DFT results

According to optB88-vdW//rev-vdW-DF2, the dissociation of adsorbed CH3CC into adsorbed CH2CC and H on Ru(10-11) (remark: not checked against measurements) has a reaction energy for separately adsorbed reactants and products of 0.02 eV.

At the rev-vdW-DF2 level, HCOOH* + Cl* → HCOO* + HCl* on Mo(110) (remark: not checked against measurements) shows a reaction energy for separately adsorbed reactants and products of 1.35 eV.